DFT results

Task: estimate the rVV10 result for LiScNiSi (space group F-43m).
Answer: E_form -0.6 eV/atom

In experiments on AuIn (phase not stated), the formation enthalpy is -10.8 kcal/mol, or -0.234 eV/atom (298.15 K).
Task: estimate the PET-OMat-S (machine-learned potential) result for AuIn (space group P63/mmc).
Answer: E_form -0.2 eV/atom

Q: What does r2SCAN give for KNbS2 (space group P-6m2)?
A: The E_form is -1.4 eV/atom.

Q: What does r2SCAN give for MnAlSi (space group Pnma)?
A: The E_form is -0.3 eV/atom.

Q: What does PBEsol give for Ga2Al2BiSb3 (space group C2)?
A: The E_form is -0.1 eV/atom.

Q: What does PBEsol give for kesterite-type Li2CuPS4?
A: The E_form is -0.8 eV/atom.

Task: estimate the PET-OMat-S (machine-learned potential) result for ZrTiN2 (space group P-6m2).
Answer: E_form -1.7 eV/atom

Q: What does PBEsol give for GeB2ZrS3O3 (space group P1)?
A: The E_form is -1.6 eV/atom.

Task: estimate the vdW-DF3-opt1 result for Zn2SiGeN4 (space group Pc) (remark: doubtful: it includes the strain energy of another functional's geometry).
Answer: E_form -0.7 eV/atom

Task: estimate the HSE06 result for SrCuIn2Ge (space group I4mm).
Answer: E_form -0.4 eV/atom

Task: estimate the optB86b-vdW result for CaLaNi (space group Cmcm) (remark: doubtful: it includes the strain energy of another functional's geometry).
Answer: E_form -0.2 eV/atom

Q: What does PBEsol give for Cr2WNi9 (space group P-3m1)?
A: The E_form is 0.0 eV/atom.

Q: What does PBEsol+D3 give for InGaS2 (space group I4/mcm) (remark: doubtful: it includes the strain energy of another functional's geometry)?
A: The E_form is -0.7 eV/atom.

Q: What does r2SCAN give for MgMoRh2 (space group P4/mmm)?
A: The E_form is -0.3 eV/atom.

Task: estimate the optB88-vdW result for Sn3Ge2 (space group R3m).
Answer: E_form 0.0 eV/atom

Q: What does optB86b-vdW give for BaCaF4 (space group I41/amd) (remark: doubtful: it includes the strain energy of another functional's geometry)?
A: The E_form is -4.1 eV/atom.